First-principles data

Task: estimate the r2SCAN, with a whole hole result for calcite-type AlBO₃ (element: O, hole: whole).
Answer: O K-edge E0 (first inflection, FCH) 535.3 eV, full-core-hole first-peak position in O 1s XAS 535.7 eV, σ_abs at the first O K-edge XAS peak (FCH) 0.595 Mb and photon energy of the most intense O 1s NEXAFS resonance with a full core hole 542.3 eV

Q: What does r2SCAN, with a whole hole give for orthorhombic LaInO3 [Pnma] (element: O, hole: whole)?
A: The O K-edge E0 (first inflection, FCH) is 531.9 eV, the full-core-hole first-peak position in O 1s XAS is 532.5 eV, the σ_abs at the first O K-edge XAS peak (FCH) is 1.139 Mb and the photon energy of the most intense O 1s NEXAFS resonance with a full core hole is 532.5 eV.

Task: estimate the r2SCAN, with a whole hole result for CaO [P6₃/mmc] (element: O, hole: whole).
Answer: O K-edge E0 (first inflection, FCH) 531.2 eV, full-core-hole first-peak position in O 1s XAS 531.6 eV, σ_abs at the first O K-edge XAS peak (FCH) 0.928 Mb and photon energy of the most intense O 1s NEXAFS resonance with a full core hole 535.1 eV

Q: What does r2SCAN, with a whole hole give for α-SrSiO3 [C2/c] (element: O, hole: whole)?
A: The O K-edge E0 (first inflection, FCH) is 533.9 eV, the full-core-hole first-peak position in O 1s XAS is 534.4 eV, the σ_abs at the first O K-edge XAS peak (FCH) is 0.817 Mb and the photon energy of the most intense O 1s NEXAFS resonance with a full core hole is 538.9 eV.